Calculated properties

15R-ZnS, +1.5% biaxial strain parallel to (0001)
functional: DFT-PBEsol
lowest zone-centre optic mode frequency (negative when imaginary): 48.61 cm-1

AgRhHf4 (space group P4/mmm, #123)
functional: MACE-MPA-0 (machine-learned potential)
cell volume per atom: 20 Å3/atom

Ga2AlP3 (space group P3m1)
functional: hybrid DFT (HSE06)
lowest zone-centre optic mode frequency (negative when imaginary): 53.01 cm-1

SnZnP2 (space group P-4m2, #115), at 8 GPa
functional: DFT-PBEsol
remark: without LO-TO splitting
highest optical phonon frequency at Γ: 374 cm-1

MgBa2S3 (space group Immm, #71)
functional: WC
remark: doubtful: it includes the strain energy of another functional's geometry
formation energy from the elements: -1.8 eV/atom

HgNaRbF6 (space group P312, #149)
functional: hybrid DFT (HSE06)
formation energy from the elements: -1.7 eV/atom

Mn2CoSn (space group F-43m), -1.2% uniaxial strain along [111]
functional: MACE-MPA-0 (machine-learned potential)
cell volume per atom: 14 Å3/atom

Ni3Rh (space group I4/mmm, #139), with the lattice vectors of CoNi3
functional: DFT (r2SCAN)
DOS within ~0.2 eV of EF: 0.976 states/eV per atom
⟨vF⟩: 3.186 10⁵ m/s
spin polarisation in the vicinity of the Fermi level: -60.43 %
max. atomic spin moment ms: 0.815 Bohr magnetons